Computed values

formula, symmetry, method, result
Ca₆SO₂Cl₆, P3̄1m, HSE06+D3, D_calc 2.477 g/cm^3; average nearest-neighbour interatomic distance 2.604 angstrom; length of lattice vector a 6.634 angstrom; unit-cell parameter c 9.096 angstrom; mean S–neighbor distance (6 nearest neighbors) 2.758 angstrom; mean O–neighbor distance (6 nearest neighbors) 2.571 angstrom
HfNb4N5, I4/m, r2SCAN+SOC, average DOS within approximately ±0.2 eV of the Fermi level 0.308 states/eV per atom